Calculated properties

| Formula | Symmetry | Case | Theory | Result |
|---|---|---|---|---|
| HfWN | Cm | +3.38% shear strain between [100] and [001] | PET-MAD-S 1.6 (machine-learned potential) | energy relative to the unstrained cell 6.457 meV/atom; shear stress 4.722 GPa |
| Ge2 Pb1 Si1 | R3m | - | DFT-PBE | density of states within about 0.2 eV of the Fermi level 0.136 states/eV per atom |